{"formula": "ordered GeSe0.25S0.75", "sg": "P-1, No. 2", "case": "As_{S} defect, ordered-alloy cell, site 2i, Ge coordination number 3, mean interatomic distance to these Ge atoms 2.44 Å", "xc": "DD-RSH-CAM", "nearest-neighbour distance dNN of As (neighbour: Se), charge +1 [Å]": 2.49, "displacement of As from the lattice site in charge state +1 [Å]": 0.62, "nearest-neighbour distance dNN of As (neighbour: Ge), charge 0 [Å]": 2.50, "displacement of As from the lattice site in charge state 0 [Å]": 0.18, "nearest-neighbour distance dNN of As (neighbour: Ge), charge -1 [Å]": 2.53, "displacement of As from the lattice site in charge state -1 [Å]": 0.21}
{"formula": "Ga2O3 in the amorphous phase", "case": "O atom (bonded to 2 Ga; 2.90 Å from the defect) at an O vacancy with one H 2.3 Å away (charge -1; as H on metal; the missing O was bonded to 3 Ga; the metals nearest to the vacant site are Ga at 1.0 Å, Ga at 1.7 Å, Ga at 3.0 Å, Ga at 3.5 Å and Ga at 3.6 Å)", "xc": "r²SCAN", "remark": "such values missed their lab check; a learned potential made the glass; metals trap two of the electrons; includes a lasting rearrangement of the glass", "oxygen-17 quadrupolar coupling C_Q [MHz]": -4.98, "electric field gradient asymmetry parameter": 0.82}